Within DFT (r2SCAN), Hf2FePdCu2Al2 (space group P-4m2) is found to have a bare plasma frequency ωpl of 3.92 eV, a vF,rms of 4.19 ×10⁵ m/s, an interconnect figure of merit ρλ of 14.6 ×10⁻¹⁶ Ω m², an ωp,min of 3.89 eV, an ωp,max of 3.94 eV and a ρ × λ (best axis) of 14.5 ×10⁻¹⁶ Ω m².
TaNb2W (space group F-43m) was studied in DFT (r2SCAN), where its bare plasma frequency ωpl equals 8.44 eV, its vF,rms equals 6.81 ×10⁵ m/s and its interconnect figure of merit ρλ equals 4.98 ×10⁻¹⁶ Ω m².
Ca3Al11 (space group Immm) was studied in DFT (r2SCAN), where its bare plasma frequency ωpl equals 4.41 eV, its vF,rms equals 6.76 ×10⁵ m/s, its interconnect figure of merit ρλ equals 18.6 ×10⁻¹⁶ Ω m², its ωp,min equals 3.87 eV, its ωp,max equals 5.00 eV and its ρ × λ (best axis) equals 15.6 ×10⁻¹⁶ Ω m².
Within DFT (r2SCAN), NbV2Mn3 (space group P4/mmm) is found to have a bare plasma frequency ωpl of 2.57 eV, a vF,rms of 2.76 ×10⁵ m/s, an interconnect figure of merit ρλ of 23.1 ×10⁻¹⁶ Ω m², an ωp,min of 0.97 eV, an ωp,max of 3.07 eV and a ρ × λ (best axis) of 16.6 ×10⁻¹⁶ Ω m².